r²SCAN+D3(BJ) run on blossite (copper pyrovanadate), (010) face, d_slab = 15.2 Å (remark: not the ground state) finished: net moment = 0.2 μB per atom
HSE12 run on IrCo in R-3m, (10-11) surface, 6.8 Å film (remark: doubtful: the cells may be in different spin or electronic states, so their differences needn't come from the stated change) finished: net moment = 1.1 μB per atom
DFT-r2SCAN run on Co3PtNi2, (001) film, thickness ~10 Å, Cu replacing the outermost Co atoms finished: net moment = 0.9 μB per atom
DFT (LDA) run on CrSiTe3 in R-3, sheet, 1 layer finished: net moment = 0.6 μB per atom
DFT-PBEsol run on Co2PtPd in P4/nmm, (100) surface, 4.0 Å film finished: net moment = 1.2 μB per atom
HISS run on LaCo2 in No. 191 (remark: doubtful: the cells may be in different spin or electronic states, so their differences needn't come from the stated change) finished: net moment = 0.8 μB per atom
HSE03 run on CoNiSi in Pnma, (110) surface, 5.9 Å film finished: net moment = 0.6 μB per atom
DFT-r2SCAN run on Ir8Rh, (100) film, approximately 8 Å thick, {110} in cubic notation, with nickel replacing the outermost iridium finished: net moment = 0.4 μB per atom
HSEsol run on SrMnPdAs2 in No. 119 finished: net moment = 0.8 μB per atom
HISS run on CoPd4Al5 in P4/mmm, (110) surface, 4.2 Å film finished: net moment = 0.2 μB per atom
DFT-PBEsol run on ordered FeGa0.25Al0.75 in No. 47 finished: net moment = 0.3 μB per atom
DFT-PBEsol run on Ti3Co2Cu in No. 164, (11-20) face, d_slab = 8.4 Å finished: net moment = 0.0 μB per atom
DFT-r2SCAN run on FeCo4Ni4 in No. 139, (001) face, d_slab = 3.5 Å finished: net moment = 1.6 μB per atom
r²SCAN+rVV10 run on 2H-VS2 in P63/mmc, sheet, 4 layers finished: net moment = 0.3 μB per atom
v2-sregTM run on LaFeSi2 in R-3m, (11-20) surface, 7.8 Å film finished: net moment = 0.4 μB per atom
DFT-HSE06 run on Cs2TlMnCl6, (110) film, with a thickness of about 8 Å, orientation given in the ordered crystal's own axes finished: net moment = 0.4 μB per atom